Simulation summary

pair of neutral Ti and Sn atoms in vacuum, lowest-energy electronic solution found
functional: scalar-relativistic r2SCAN
ΔE from the lowest to the next-lowest electronic configuration found at R = 0.35 Å: 0.71 eV
ΔE from the lowest to the next-lowest electronic configuration found at R = 0.4 Å: 0.07 eV
ΔE from the lowest to the next-lowest electronic configuration found at R = 0.45 Å: 0.32 eV
ΔE from the lowest to the next-lowest electronic configuration found at R = 0.5 Å: 0.02 eV
ΔE from the lowest to the next-lowest electronic configuration found at R = 0.8 Å: 0.10 eV
ΔE from the lowest to the next-lowest electronic configuration found at R = 0.9 Å: 0.63 eV

extra hydrogen atom in an interstitial position near the boundary between HfO$_{2}$/SiO$_{2}$ and the (001) face of Si$_{0.5}$Ge$_{0.5}$ strained to match silicon, 0.3 Å into the Si0.5Ge0.5 from interface 1, the upper (001) face of Si0.5Ge0.5 against SiO2, bonded to 1 Ge + 1 Si at charge +1, bonded to 1 Si at charge -1
functional: r2SCAN meta-GGA
remark: one site in one model; a metastable level in HSE06; a lower state of another sort isn't counted; the same calculation in HSE06 missed its lab check
+1/0 trap level above the Si$_{0.5}$Ge$_{0.5}$ valence band edge: 0.18 eV
0/-1 trap level above the Si$_{0.5}$Ge$_{0.5}$ valence band edge: 0.02 eV

uncovered (111) face of copper, Ga atom (bonded to 3 C, and to 3 Cu of the surface) of intact adsorbed GaEt3, adsorption density 1.14 nm⁻²
functional: r2SCAN ΔSCF on r2SCAN+rVV10 geometries
remark: not checked against measurements
core-level Ga 2p3/2 binding-energy shift (relative to Ga bonded to 3 C in gaseous GaEt3, after adding the adsorbate-free surface's work function): -2.38 eV
initial-state part of the Ga 2p3/2 shift (relative to Ga bonded to 3 C in gaseous GaEt3, after adding the adsorbate-free surface's work function): 0.39 eV
final-state (screening) part of the Ga 2p3/2 shift (relative to Ga bonded to 3 C in gaseous GaEt3, after adding the adsorbate-free surface's work function): -2.77 eV

a-Al$_{2}$O$_{3}$ (7.2 F/nm²), surface F atom (bonded to Al, and to Si of the adsorbate; 0.1 Å below the adsorbate-free surface's top heavy atom) beside reacted SiF4 (split into F3Si (on Al, F and O) and F (on Al)), adsorption density 0.90 nm⁻²
functional: PBEsol ΔSCF on r2SCAN+rVV10 geometries
remark: its lab check passed, but had no case like this; one small patch, and a learned potential made the glass; the surface is metastable, as it has a lower form; other products may be lower
F 1s XPS binding energy referred to the vacuum level of the surface before adsorption and calibrated to a single measured peak: 693.10 eV

beta-silicon nitride, P$_{\mathrm{Si}}$–Ge$_{\mathrm{Si}}$, charge +1, atom: N with 1 P at 1.64 Å, 1 Si at 1.77 Å and 1 Ge at 1.88 Å, 1.6 Å from the defect
functional: HSE06 ΔSCF on r2SCAN geometries
remark: such values missed their lab check
N 1s core-level shift relative to the same site in the perfect crystal: 1.34 eV
N 1s binding energy minus its site-averaged value in the defect-free lattice: 1.44 eV

Si-terminated C54 TiSi2(010) with one adsorbed H atom per cell, cut with its top layer 0.72 Å above the next (Ti) layer, 163 Å² surface cell, with a the shortest axis and c the longest
functional: LAK + Boltzmann transport
remark: the same calculation in r2SCAN missed its lab check on pure metals; the bare face reconstructs in this cell
degree of diffuse electron scattering, 1 - p (0 when purely specular): 0.550
excess resistivity × film thickness per surface, thick-film limit, mean over current directions: 10.65 μΩ cm nm
(ρ − ρ$_{bulk}$)·d per surface of a thick film, current parallel to [100]: 7.27 μΩ cm nm
(ρ − ρ$_{bulk}$)·d per surface of a thick film, current parallel to [001]: 14.24 μΩ cm nm
diffuse surface scattering cross section per defect: 17.0 Å²
defect contribution to resistivity times film thickness, relative to the clean surface and normalized to 1 defect/nm²: 3.28 μΩ cm nm

uncovered (0001) face of ruthenium, C atom (bonded to 3 H and C) of intact adsorbed BuSH, adsorption density 0.99 nm⁻²
functional: r2SCAN ΔSCF on r2SCAN+rVV10 geometries
remark: not checked against measurements; at best metastable, as a reacted form is lower
initial-state part of the C 1s shift (relative to C bonded to 3 H and C in gaseous BuSH, after adding the adsorbate-free surface's work function): 0.80 eV

fivefold site on the (100) surface of ScF$_{3}$, reaction Sc* + 3 F* + TMEDA(g) → Sc vacancy + ScF3(TMEDA)(g) (TMEDA = tetramethylethylenediamine) at a top Sc atom (originally bonded to 5 F), simulation cell with a 1.62 nm² cross-section parallel to the surface
functional: r2SCAN+rVV10
remark: not checked against measurements; the vacancy's form may be peculiar to r2SCAN+rVV10
overall ΔE per removed atom: 3.01 eV

interstitial-type H defect near the boundary of non-crystalline SiO$_{2}$ on non-crystalline InGaZnO$_{4}$, within amorphous SiO$_{2}$, 0.6 Å off interface 2, attached to 1 O in charge state q = +1, to 1 Si in charge state q = -1
functional: HSE06 hybrid DFT
remark: one site in one model; shallow levels aren't counted
stable charge q between the valence and conduction band edges of a-InGaZnO$_{4}$: 1 e

Co(CH$_{2}$CHCH$_{2}$)(CO)$_{2}$ adsorbed on the CO-precovered (3.8 nm⁻²), Co/Si-terminated CoSi(100) surface, 1.56 nm² of surface per periodic cell
functional: r2SCAN+rVV10//rev-vdW-DF2
remark: the same calculation in rev-vdW-DF2 missed its lab check on clean surfaces; the energy of spin polarization is rev-vdW-DF2's; an adsorbed state may be short-lived; the slab's lower magnetic state isn't used; the clean surface's cell may differ in width
shift in adsorption energy vs. the clean surface (positive if weaker): -0.15 eV

gas-phase reaction ScCp2(OEt) → ScCp2 + OEt
functional: a collision-limit estimate on CCSD(T)//PBE0-D3(BJ)
remark: not checked against measurements
log10 of an upper bound on the high-pressure rate constant in s⁻¹ at 200 °C: -30.6
log10 of an upper bound on the high-pressure rate constant in s⁻¹ at 300 °C: -21.8
log10 of an upper bound on the high-pressure rate constant in s⁻¹ at 400 °C: -15.6

Nb on Zr's site in free-standing monolayer 1T-ZrS2
functional: r2SCAN+rVV10+SOC
remark: such values missed their lab check
(2-/1-) charge transition level above the VBM: 1.86 eV
(2-/1-) charge transition level below the CBM: -0.36 eV
vacuum-aligned ε(-1/-2): -4.90 eV